Computed values

With DFT (PBEsol), we obtain for an isolated Cu adatom at an Si-alloyed close-packed step edge on Cu(100) (Si in alternate edge sites) (remark: the added element's arrangement is assumed) an energy at the step's foot relative to the terrace of -0.357 eV.